compound & space group & system & functional & remark & result \\
\hline
adsorbate-free Mo (110) facet & - & N atom (bonded to C and Ta, and to Mo of the surface) of intact adsorbed Ta(NtBu)(NEt2)3, at a coverage of 0.65/nm² & r2SCAN on r2SCAN+rVV10 geometries & - & ground-state q$_{Bader}$(N) -1.26 e; Q$_{Bader}$ of N (final state, incl. core-hole charge) -1.20 e; increase in the adsorbate's Bader electron population with the core hole (an overestimate of the charge transfer) 0.82 \\
rutile GeO$_2$ & P4$_2$/mnm, #136 & O monovacancy neighboring Al at the Ge position, most stable geometry for each charge state & DD-r2SCAN & not checked against measurements & min eig(P$_{ij}$), elastic dipole tensor, q = -1, E$_F$ − E$_{VBM}$ = 0 (positive for expansion) -8.1 eV; intermediate principal double-force moment of the defect (elastic dipole, positive = expansive), charge -1, Fermi level at the top of the valence band 0.8 eV; P$_{max}$(q = -1, E$_F$ = E$_{VBM}$), largest eigenvalue of the elastic dipole tensor (positive = expansion) 8.0 eV \\
a-Ru$_{72}$Ta$_{18}$C$_{10}$ & - & rapidly cooled from the liquid state & DFT-PBEsol & a learned potential made the glass & minimum C–C pair distance r$_{min}$ 3.02 Å; minimum C–Ta interatomic distance 2.14 Å; minimum C–Ru interatomic distance 1.96 Å; minimum Ta–Ta pair distance r$_{min}$ 2.87 Å; minimum Ta–Ru interatomic distance 2.44 Å; minimum Ru–Ru pair distance r$_{min}$ 2.35 Å \\
gaseous Ru(EtCp)2 & - & name: bis(ethylcyclopentadienyl)ruthenium & G0W0@ωB97X-D3(BJ)//ωB97X-D3(BJ) & not checked against measurements & E$_B$ of occupied level 13 (numbered from the HOMO, degenerate levels grouped) 13.9 eV; E$_B$ of occupied level 14 (numbered from the HOMO, degenerate levels grouped) 14.5 eV; E$_B$ of occupied level 15 (numbered from the HOMO, degenerate levels grouped) 15.1 eV; E$_B$ of occupied level 16 (numbered from the HOMO, degenerate levels grouped) 15.6 eV; E$_B$ of occupied level 17 (numbered from the HOMO, degenerate levels grouped) 16.6 eV; E$_B$ of occupied level 18 (numbered from the HOMO, degenerate levels grouped) 17.5 eV \\
oxygen interstitial near the heterointerface of an amorphous Al$_2$O$_3$ film on amorphous SiO$_2$ & - & 0.7 Å from interface 2 in the amorphous SiO$_2$ layer, with 1 Al and 1 Si nearest neighbors at charge +1 versus 1 Al and 1 Si at charge -2 & DFT-HSE06 & one site in one model; the defect moves or rebonds away from this site; its depth differs with its charge; this method missed its lab check; includes rebonding & ΔQ (0/-1) 4.8 amu^½ Å \\
diffusion of the pair of substitutional Cl and a vacancy on Si sites along the (011) twin boundary in MnP-type NiSi & - & - & RPBE & not checked against measurements & ΔE$_{seg}$ (reference: same defect in bulk NiSi, negative = segregation favored) -0.35 eV \\
P-4m2 phase of InAlP$_2$ in which magnesium substitutes for 12.5% of the indium atoms (1.4×10²¹ dopants per cm³) & - & ordered alloy supercell, periodic charge-neutral doping, pristine r2SCAN lattice constants, SOC not included & TASK on r2SCAN geometries & not checked against measurements & valence-band shift ΔE$_v$ relative to the undoped crystal, aligned at the host cores 0.059 eV; unfolded spectral weight of the valence band maximum 97 %; percentage contribution of magnesium to the valence band maximum (VBM) 0.6 %; CBM energy of the doped crystal relative to the pristine CBM, after alignment at the host cores 0.113 eV; conduction-band-edge spectral weight after doping 99 %; Mg-projected weight of the conduction-band edge 0.8 % \\
reaction Al(C2H5)(Cp)* → Al(C2H5)* + (Cp)* on Al/Rh-terminated RhAl(110) & - & - & harmonic transition-state theory on optB88-vdW//rev-vdW-DF2 & the same calculation in rev-vdW-DF2 missed its lab check on barriers; an adsorbate's ring lies on the surface, and has nearly left its metal & lg(k$_{fwd}$/s⁻¹) at 200 °C 11.1; lg(k$_{fwd}$/s⁻¹) at 300 °C 11.5; lg(k$_{fwd}$/s⁻¹) at 400 °C 11.8 \\
the aqueous reaction Si(OH)(CH3)(OSiH3)2 + NH2OH → CH4 + Si(OH)(ONH2)(OSiH3)2 & - & undissociated molecules at 1 mol/L in pure water, no explicit solvent & PBE0-D3(BJ)/SMD//B3LYP-D4 & checked against only a few measurements & reaction Gibbs energy Δ$_r$G at 25 °C -76.0 kJ/mol \\
amorphous phase of In-Ga-Zn-O with 10:1:1 cation stoichiometry & - & In atom (with a share of the trapped electrons; neighbours O at 2.04, 2.29, 2.41 and 2.55 Å; nearest metal In at 2.98 Å; 2.51 Å from the defect) at interstitial H (charge -1; as a hydroxyl; nearest metals In at 2.5 Å, In at 2.6 Å, In at 2.7 Å, In at 2.7 Å and In at 3.0 Å) & DFT-r2SCAN & not checked against measurements; a learned potential made the glass; it may ionize in a larger cell; metals trap two of the electrons, and in HSE06 such forms are almost never as stable as charge +1; includes a lasting rearrangement of the glass; without the cell's charged background, about 0.2 eV higher per unit of positive charge; with the core hole its sign may differ & ΔE$_B$(In 1s, initial state) with respect to the pristine-film In average 0.51 eV; initial-state contribution to the In 1s binding energy shift, referenced to the same atom with no defect present 0.30 eV \\
non-crystalline In-Ga oxide of metal composition In:Ga = 2:1 & - & O atom (bonded to 2 In and 2 Ga; 3.77 Å from the defect) at an O vacancy holding one H (charge +1; as H on metal; the missing O was bonded to 1 In and 2 Ga; nearest metals Ga at 1.8 Å, Ga at 2.0 Å, In at 2.6 Å, In at 3.3 Å and In at 3.3 Å) & HSE06 on r2SCAN geometries & such values missed their lab check; a learned potential made the glass & nuclear quadrupole coupling constant C_Q of ¹⁷O -2.95 MHz \\
zinc blende Zn0.67Mg0.33O with Al on 8.33% of the cation sites and compensating vacancies on 4.17% of the cation sites & - & stress-free, one quasi-random Zn26Mg16Al4O48 cell & r2SCAN+rVV10 & - & ECN of O 3.7; average bond length of O 1.938 Å \\
a-Ta$_3$N$_5$ & - & reaction Ta-N + H2 → Ta-H + H-N of one molecule with one Ta-N bond, bond with the minimum transition-state energy among those sampled & r2SCAN on r2SCAN+rVV10 geometries & barely checked against measurements; a learned potential made the glass; probably about 0.2 eV too low, to judge by coupled cluster on molecules; the search is unsure in glasses with a metal; the attacked bond doesn't fully break & activation energy relative to the molecule's lowest-energy state next to the bond 0.25 eV \\
α-cristobalite SiO$_2$(101) surface with 4.9 single silanol groups per nm² & - & band of the bend of OH bonded to two Hf (the higher in wavenumber of 2 such; one mode per cell) at the reacting site after the step Hf-O-H* + HfCl4 → Hf-O-HfCl3* + HCl (earlier: HfCl4 binds at O-H and loses Cl as HCl, then H2O replaces the grafted group's Cl with OH, releasing HCl (three times)), lateral cell size 1.6 nm² & DFT-PBEsol & not checked against measurements; the product may have lower forms & out-of-plane IR intensity per cell 44 km/mol \\
adsorbate-free W (110) facet & - & Al atom (bonded to 3 C, and to 3 W of the surface) of intact adsorbed AlEt3, at a coverage of 0.88/nm² & r2SCAN on r2SCAN+rVV10 geometries & at best metastable, as a reacted form is lower & ground-state q$_{Bader}$(Al) 2.14 e; Q$_{Bader}$ of Al (final state, incl. core-hole charge) 1.36 e; increase in the adsorbate's Bader electron population with the core hole (an overestimate of the charge transfer) 1.41 \\
a-HfO$_2$ on a-SiO$_2$ & - & O vacancy with added H (charge +1; 1.2 Å into the amorphous HfO2 from the interface; nearest its centre are H at 0.0 Å, Hf at 2.0 Å and Hf at 2.2 Å) in a stack & PBEsol on HSE06 geometries & atoms' shifts narrowly missed their lab check; one small model of the interface & defect-induced initial-state Hf 4f CLS of a single atom at 2.0 Å from the centre of the defect 0.39 eV; initial-state Hf 4f core-level shift (CLS) in binding energy due to the defect for a single atom at 2.2 Å from its centre (lower in value of 2 inequivalent sites there) 0.23 eV; change in Hf 4f binding energy on introducing the defect (initial-state model, single atom, higher in value of 2 kinds of site 2.2 Å from the defect centre) 0.43 eV; defect-induced initial-state O 1s CLS of a single atom at 2.3 Å from the centre of the defect 0.36 eV; defect-induced initial-state O 1s CLS of a single atom at 2.5 Å from the centre of the defect 0.31 eV; initial-state O 1s core-level shift (CLS) in binding energy due to the defect for a single atom at 2.6 Å from its centre (lower in value of 2 inequivalent sites there) 0.28 eV \\
hexagonal GaN & - & Be interstitial neighboring Ca at the Ga position, charge +1, atom: Ca with 4 N at 2.22 to 2.29 Å, part of the defect & DFT-r2SCAN & - & Ca Bader charge q (ground state) 1.44 e \\
wurtzite AlN & P6$_3$mc, #186 & Ge at the Al position neighboring B at the Al position, charge 0, spin 1/2, about C1 symmetry, nucleus: N with 3 Al at 1.85 to 1.89 Å and 1 Ge at 2.03 Å, 2.03 Å from the atom with the most spin & DFT-HSE06 & this charge is never the stable one & isotropic ¹⁴N hfcc 82.1 MHz; ¹⁴N anisotropic hyperfine constant b (A∥ = a + 2b) 7.79 MHz; quadrupolar coupling constant C$_Q$ for nitrogen-14 1.44 MHz; EFG asymmetry parameter η 0.20; integrated spin magnetization in the atom's Voronoi volume 0.176 electrons; s-projected spin magnetization within the atom's PAW sphere 0.027 electrons \\
F in an interstitial site at the RuAl(110)–Ti(0001) coincidence boundary & - & 1 solute per 1.26 nm², 10:18 surface unit cell match, twist angle 5.3°, Ti strain -2.2% and -4.2% & DFT-r2SCAN & not checked against measurements; an idealized interface, with no sites tried inside the Ti; a lower, rearranged form isn't counted; the conductor would break within itself first & free-surface segregation energy from an interstitial site in bulk RuAl (negative if bound) (solute on the Ti fracture surface) -6.44 eV \\
Au(111) (clean surface) & - & ordered monolayer of the carboxylic acid C13H23F3O2 (R-COOH → RCOO* + ½ H2, R = 12,12,12-trifluorododecyl), molecules packed at 3.43 per nm², 1 to a cell & optB88-vdW on rev-vdW-DF2 geometries & not checked against measurements; without the herringbone reconstruction & reaction energy per molecule relative to the uncoated surface and gas-phase molecules (negative = favorable) -1.18 eV \\
low-density amorphous InGaZnO$_4$ (5.53 g/cm³) & - & interstitial H (charge 0; as H on metal; nearest metals Zn at 1.8 Å, In at 2.2 Å, In at 3.0 Å, Zn at 3.1 Å and Zn at 3.3 Å) & DFT-HSE06 & not checked against measurements; a learned potential made the glass; the structure isn't a minimum in HSE06 & energy gained per defect on disproportionation into the two neighbouring charge states, positive if this form is never stable, hydride only at -1 2.34 eV \\
amorphous TiO2 & - & reaction Ti-O + HCl → Ti-Cl + H-O of one molecule with one Ti-O bond, at one 2.03 Å bond picked as typical, with the attacked Ti bonded to 6 O, and the leaving O to 3 Ti at angles of 107° and 118° to the bond, before the molecule comes & r2SCAN+rVV10 & a learned potential made the glass & Bader atomic charge Q of the attacked titanium centre 2.35 e; QTAIM charge of the leaving O atom -1.19 e \\
cleavage of the Si–Ge bond by HF in water for the SiF$_3$-Ge(GeH$_3$)$_3$ cluster model of SiGe & - & with 3 extra explicit water molecules and 1 M etchant, via an associative route & ωB97M-V/C-PCM//B3LYP-D4 & this method missed its lab check; in ωB97M-V/SMD it lies below a neighboring minimum, so is no barrier from that side & G$_{rel}$ of the Si–F bond-forming, H-transfer transition state TS1 (25 °C, zero at separated reactants) 41.7 kJ/mol \\
zinc blende GaAs & - & Ga on the As site, most stable geometry for each charge state & DD-r2SCAN & - & double acceptor level (-/2-) above E$_v$ 0.74 eV; dε(-1/-2)/dP, referenced to the VBM 9 meV/GPa; pressure coefficient of E$_C$ − ε(-1/-2) 105 meV/GPa \\
reaction Ni(CH2CHCH2)(Cp)* → Ni(CH2CHCH)(Cp)* + H* on Ni-terminated δ-Ni2Si(100) (axes b < a < c) precovered with 2.9 N(CH3)2 per nm² & - & simulation cell of 1.05 nm² in the surface plane & r2SCAN+rVV10//rev-vdW-DF2 & the same calculation in rev-vdW-DF2 missed its lab check on clean surfaces' barriers; the layer rearranges into a higher form than its reference, and a lower one may exist; an adsorbate's ring lies on the surface, and has nearly left its metal; the surface itself rearranges & barrier height from the adsorbed reactant to the transition state 0.74 eV \\
Si_Ga-doped α-Ga$_2$O$_3$ (R-3c) at 3.12% Ga-site occupancy (1.3×10^21 cm^-3) & - & neutral dopants arranged periodically, fixed undoped r2SCAN cell, without spin-orbit interaction & HSE06 on r2SCAN geometries & not checked against measurements & valence-band shift ΔE$_v$ relative to the undoped crystal, aligned at the host cores -0.014 eV; unfolded spectral weight of the valence band maximum 95 %; percentage contribution of silicon to the valence band maximum (VBM) 0.0 %; CBM energy of the doped crystal relative to the pristine CBM, after alignment at the host cores -0.197 eV; conduction-band-edge spectral weight after doping 99 %; Si-projected weight of the conduction-band edge 1.1 % \\
ZrHfO$_4$ & Pc, #7 & Y at the Zr position neighboring La at the Zr position, polar orthorhombic phase, Hf and Zr in alternate (001) planes, charge -1, spin 1/2, about C1 symmetry, nucleus: O with 1 O at 2.12 Å, 2 Hf at 2.18 to 2.26 Å, 1 Zr at 2.21 Å and 1 Y at 2.38 Å, 2.12 Å from the atom with the most spin & r2SCAN on HSE06 geometries & this charge is never the stable one; in a test radical the isotropic part was over 25% off the all-electron value & isotropic hyperfine interaction with the oxygen-17 nucleus -85.1 MHz; anisotropic part b of the ¹⁷O hyperfine interaction (A∥ = a$_{iso}$ + 2b) -59.5 MHz \\
free-standing (211) slab of antipolar orthorhombic (Pbca) HfO$_2$ with 5 cation layers & - & clean surfaces, biaxial strain ε = +3%, indices of the 10.0 × 5.2 × 5.0 Å bulk cell & r2SCAN on r2SCAN+rVV10 geometries & not checked against measurements; it may have no barrier to the lower form; only metastable & specific surface energy (mean of both faces, relative to the equally strained crystal) 1.48 J/m^2; ΔE vs. unstrained bulk m-phase (P21/c) 545.8 meV per cation; abs. face-to-face vacuum-level offset 0.70 eV \\
WSi$_2$ & I4/mmm, #139 & F$_{\mathrm{i}}$ diffusion, direction of maximum diffusivity, lying in (001), in 1 bar HF + 1 bar H$_2$, extrapolated from the dilute limit ignoring compound formation & r2SCAN + harmonic transition-state theory & not checked against measurements & log10 P (permeability in atoms/m/s, T = 100 °C) -63.8; log10 P (permeability in atoms/m/s, T = 400 °C) -27.5; log10 P (permeability in atoms/m/s, T = 800 °C) -10.6 \\
a-SrTiO$_3$ & - & reaction Sr-O + H2 → Sr-H + H-O of one molecule with one Sr-O bond, attack at Sr in 6-fold O coordination, breaking a typical 2.48 Å bond to O, which has 1 Ti and 3 Sr nearest neighbors and bond angles of 99°, 110° and 149° with that bond & rev-vdW-DF2 on r2SCAN+rVV10 geometries & not checked against measurements; a learned potential made the glass; other bonds change too; the search is unsure in glasses with a metal & reactant complex energy with respect to the isolated molecule and the empty glass 0.61 eV \\
CaF$_2$ & Fm-3m, #225 & Al–vacancy pair moving on the Ca sublattice, path: the lowest for long-range travel, charge -1 & DFT-HSE06 & a rival form or path lies close; not checked against measurements & lowest principal component of the activation elastic dipole tensor, transition state minus the orientation average of the ground state (positive if the crystal expands) -5.2 eV; second-largest eigenvalue of the migration dipole tensor P$_{sad}$ − ⟨P$_{gs}$⟩, ground state averaged over its orientations, positive sign for dilation 3.6 eV; largest principal value of the saddle-point elastic dipole tensor relative to the orientationally averaged ground-state dipole tensor (positive for lattice expansion) 12.7 eV \\
zircon-type ZrSiO$_4$ & - & H interstitial neighboring a H interstitial, charge +1, spin 1/2, about C1 symmetry, nucleus: Si with 4 O at 1.60 to 1.69 Å, 3.87 Å from the atom with the most spin & PBEsol on HSE06 geometries & this charge is never the stable one; the isotropic part lacks core polarization & ²⁹Si Fermi contact term -7.75 MHz; ²⁹Si anisotropic HFCC A$_{aniso}$ (A∥ = A$_{iso}$ + 2A_aniso) -0.28 MHz \\